Calculated properties

Within HISS, a substitutional N at the C dangling-bond site (three Si neighbours) near the interface between Al2O3 and 4H-SiC(0001) (1.0 Å into the 4H-SiC from interface 2, the C face, (000-1), of 4H-SiC against Al2O3) (remark: one site in one model; not checked against measurements) is found to have a passivation reaction energy (negative if exothermic) exchanging atoms with N2 molecules and graphite (Fermi level at mid-gap of 4H-SiC) of -3.30 eV.